1. N4Sc2W in No. 227: r2SCAN meta-GGA shear modulus μ 113 GPa, modulus of elasticity 289 GPa
2. Al2BaSi2 in No. 139: DFT (PBEsol) shear modulus μ 33 GPa, modulus of elasticity 81 GPa
3. BS3Y4 in No. 221: DFT (PBEsol) shear modulus μ 67 GPa, modulus of elasticity 165 GPa
4. Al4BeS7 in No. 9: r2SCAN meta-GGA shear modulus μ 32 GPa, modulus of elasticity 78 GPa
5. Al10F36MgNiTl2 in No. 2: r2SCAN meta-GGA shear modulus μ 55 GPa, modulus of elasticity 124 GPa
6. Ir4Pd4Ge in I4/mmm: r2SCAN meta-GGA shear modulus μ 82 GPa, modulus of elasticity 221 GPa
7. Ga6LiSi in No. 166: r2SCAN meta-GGA shear modulus μ 47 GPa, modulus of elasticity 113 GPa
8. MoO6W in No. 146: r²SCAN+U shear modulus μ 28 GPa, modulus of elasticity 67 GPa
9. α1-Cr2O7P2: r²SCAN+U shear modulus μ 42 GPa, modulus of elasticity 111 GPa
10. RbMnN2 in Cmce: r2SCAN meta-GGA shear modulus μ 20 GPa, modulus of elasticity 53 GPa
11. MgN2Zr in No. 166: r2SCAN meta-GGA shear modulus μ 134 GPa, modulus of elasticity 325 GPa
12. BaSr2Be4Si4B4O21 in Pmn21: r2SCAN meta-GGA shear modulus μ 75 GPa, modulus of elasticity 179 GPa
13. CaAg6 in I4/mmm: r2SCAN meta-GGA shear modulus μ 24 GPa, modulus of elasticity 65 GPa
14. CsIn3F6 in Fm-3m: r²SCAN+rVV10 shear modulus μ 23 GPa, modulus of elasticity 60 GPa
15. NOTa in No. 29: r2SCAN meta-GGA shear modulus μ 96 GPa, modulus of elasticity 255 GPa
16. Si2TeZn in No. 160: r²SCAN+rVV10 shear modulus μ 42 GPa, modulus of elasticity 106 GPa
17. SSeW in No. 164: r²SCAN+rVV10 shear modulus μ 41 GPa, modulus of elasticity 99 GPa
18. N9S5Y14 in No. 166: r2SCAN meta-GGA shear modulus μ 95 GPa, modulus of elasticity 230 GPa
19. Ir2O4Sr in No. 62: r2SCAN meta-GGA shear modulus μ 79 GPa, modulus of elasticity 209 GPa
20. CHgTa2 in No. 194: r2SCAN meta-GGA shear modulus μ 101 GPa, modulus of elasticity 258 GPa
21. ThRhSb in F-43m: r2SCAN meta-GGA shear modulus μ 47 GPa, modulus of elasticity 125 GPa
22. GeO3Sn in No. 148: r2SCAN meta-GGA shear modulus μ 27 GPa, modulus of elasticity 65 GPa
23. CoH8Ni3 in No. 221: r2SCAN meta-GGA shear modulus μ 49 GPa, modulus of elasticity 134 GPa
24. AuGeTe3Tl in No. 97: r2SCAN meta-GGA shear modulus μ 8 GPa, modulus of elasticity 21 GPa